DFT results

compound, symmetry, case, method, result
monoclinic NaAgIn₂Se₄, "P2/m, #10", -, r2SCAN+rVV10, volume 22.8 Å³ per atom
tetragonal LuScPt₂Sb₂, "P4̄m2, #115", -, r2SCAN, density 10.69 g/cm³; energy above competing phases 4 meV/atom; cohesive energy 5.44 eV/atom
rhombohedral SrThAsP, "R3m, #160", -, a fit to the RPA's screening (on r2SCAN's bands), inverse range of the screening 1.24 Å⁻¹
monoclinic Tl₂Hg₂ZnS₄, "C2/c, #15", -, r2SCAN+rVV10, density 7.63 g/cm³; energy above competing phases 6 meV/atom
tetragonal AlBP₂, "I4̄2d, #122", -, HSE06, calculated band gap 1.50 eV
tetragonal AgGaSnSiP₄, "I4̄, #82", -, r2SCAN, calculated least direct gap 0.89 eV
Ti2GeSi3, C2221, (001) surface, r2SCAN, surface energy 1.93 J/m²
tetragonal Zn₂SnON₂, "I4̄m2, #119", -, HSE06, "complexity factor of the holes in HSE06 3.0; hole mass in HSE06, in the lightest direction 1.19 mₑ; hole mass in HSE06, in the heaviest direction 1.39 mₑ; least vertical distance from the holes' band to the next, near its edge, in HSE06 0.00 eV; assured complexity factor of the holes in HSE06 3.0; assured density-of-states mass of the holes in HSE06 2.58 mₑ"